First-principles data

InGaZnO4 with an amorphous structure, H atom (of a hydroxyl; nearest O at 1.035 and 1.48 Å; its O has Ga at 1.86 Å (which has 5 O), In at 2.17 Å (6 O)) at interstitial H (charge +1; as a hydroxyl; nearest metals Ga at 2.3 Å, Zn at 2.6 Å, In at 2.8 Å, In at 2.9 Å and In at 3.0 Å) by r²SCAN (remark: such values missed their lab check, which had only other elements; a learned potential made the glass; includes a lasting rearrangement of the glass) -> electric quadrupole coupling constant C_Q of the ²H nucleus 0.129 MHz, electric field gradient asymmetry parameter 0.07